DFT results

AlCa2GaO5 [P1]; DFT (PBEsol); formation energy referenced to the Ima2 phases of Ca2Ga2O5 and Ca2Al2O5 1.792 meV per atom